DFT results

We ran revPBE on Ta2CaO6 (P4_2/mnm) and found that its theoretical band gap is 2.56 eV. When Ta2CaO6 (phase not stated) is measured, the band gap is 4.0 eV.
When SrSnHf2O6 (Pmm2) is calculated with WC, the effective mass of electrons is 0.70 m0.
When Cr2PCl (P4mm) is calculated with LDA (remark: doubtful: the cell isn't fully relaxed), the density of states within about 0.4 eV of the Fermi energy is 0.789 states/eV per atom and the largest local magnetic moment (spin contribution) is 0.443 Bohr magnetons.
When In2Cu3Li (P6_3/mmc) is calculated with MACE-MPA-0 (machine-learned potential), the ΔH_f is 0.07 eV atom⁻¹.
When ZnMnSe2 (P3m1) (-2.4% biaxial strain in the (11-20) plane) is calculated with PBEsol, the magnetization M is 1.25 μ_B/atom.
When VAsI (P-6m2) is calculated with rev-vdW-DF2, the magnetization M is 0.67 μ_B/atom.
We ran PBE on ordered Ga0.5Al0.5 (R-3m) and found that its density of states within about 0.2 eV of the Fermi energy is 0.418 states/eV per atom, its average Fermi velocity is 13.65 10⁵ m/s, its G_VRH is 11.12 GPa, its Young's modulus (Voigt–Reuss–Hill average) is 31.44 GPa, its isotropic Poisson ratio (VRH) is 0.414 and its longitudinal wave velocity of the polycrystalline aggregate is 4.051 km s⁻¹.
We ran LDA on Ti2SiGe (P-6m2) (-0.8% biaxial strain in the (0001) plane) and found that its average Fermi velocity is 2.936 10⁵ m/s and its ⟨σ_∥⟩ (tension positive) is -0.778 GPa.